| Compound | System | Theory | Remark | Core-level Zn 2p binding-energy shift (relative to its element's mean in the defect-free film) [eV] |
|---|---|---|---|---|
| glassy InGaZnO$_{4}$ | Zn atom (neighbours O at 1.93, 1.93, 1.96 and 2.12 Å; nearest metal Zn at 2.94 Å; 3.39 Å from the defect) at an O vacancy (charge +2; the missing O was bonded to 2 In and 1 Zn; nearest metals Zn at 2.0 Å, In at 2.1 Å, In at 2.3 Å, Zn at 2.7 Å and Zn at 3.1 Å) | LAK ΔSCF on r²SCAN geometries | not checked against measurements; a learned potential made the glass; without the cell's charged background, about 0.2 eV higher per unit of positive charge | -0.08 |